Computed values

- interstitial-type H defect near the interface of a monoclinic ZrO2(001) layer on non-crystalline SiO2, 4.7 Å into the monoclinic ZrO2 from interface 1, bonded to 1 O at charge +1, bonded to 3 Zr at charge -1: HISS (remark: one site in one model; shallow levels aren't counted) stable charge with the Fermi level at the VBM of monoclinic ZrO2 1 e, stable charge with the Fermi level at the CBM of monoclinic ZrO2 -1 e